Calculations on CO2 (space group C2/c, no. 15) with GGA-PBE yield a computed band gap of 6.9 eV. With GGA-PBEsol, we obtain for NbMnCoIn (space group F-43m, no. 216) a bulk modulus of 205 GPa. Calculations on Te (space group C2/m, no. 12) with PBEsol+SOC (remark: doubtful: the k-mesh, or the interpolation on it, may be too coarse) yield a density of states within about 0.4 eV of the Fermi level of 0.486 states/eV per atom. Calculations on BiAlO3 (space group R3m) with r²SCAN (remark: doubtful) yield a shortest distance from Bi to its first shell of neighbours of 2.257 Å and a longest distance from Bi to its first shell of neighbours of 2.257 Å. With GGA-PBE, we obtain for Ti6InAlC2 (space group P4/mmm, no. 123) (+2.25% shear, axes [001] and [100]) a density of states within about 0.2 eV of the Fermi level of 0.626 states/eV per atom. Calculations on Mn2CoNiSb2 (space group R3m, no. 160) (under an applied pressure of 3 GPa) with GGA-PBEsol yield a density of states within about 0.2 eV of the Fermi level of 0.343 states/eV per atom, a spin polarisation near the Fermi level of 98.81 % and a largest spin moment on one atom of 3.358 μB. With SCAN, we obtain for MnFeSb (space group P-62m, no. 189) a density of states within about 0.2 eV of the Fermi level of 0.675 states/eV per atom, a spin polarisation near the Fermi level of -17.36 % and a largest spin moment on one atom of 3.680 μB. With GGA-PBE, we obtain for FeRuCo2Ni2 (space group Pm) a lattice constant a of 4.405 Å, a lattice constant b of 2.538 Å, a lattice constant c of 6.216 Å, a density of 9.372 g/cm³, a mean distance to the nearest neighbour of 2.507 Å and a β of the conventional cell of 90.02 °. Measurements on unstrained GeBi4Te7 (P-3m1) find a band gap of 0.21 eV (electrical resistivity). With DFT-LDA, we obtain for GeBi4Te7 (space group P-3m1) (-3% biaxial strain in the (0001) plane) a computed band gap of 0.5 eV. Calculations on Mg3Zn5O8 (space group Pm, no. 6) with vdW-DF2 yield a volume of 14 Å³/atom. Calculations on LiScCoH5 (space group P4/nmm) (+3% biaxial strain in the (001) plane) with DFT-LDA (remark: doubtful: the gap is so narrow that the bands may be crossed or inverted) yield a computed band gap of 0.1 eV. With SevenNet-0 (machine-learned potential), we obtain for Ca3BPO3 (space group P63/mmc, no. 194) a shear modulus (Hill average) of 35.86 GPa, a Young's modulus (Hill average) of 89.18 GPa, an elastic constant C11 of 126.0 GPa, an elastic constant C12 of 44.48 GPa, an elastic constant C13 of 27.87 GPa and an elastic constant C33 of 84.21 GPa.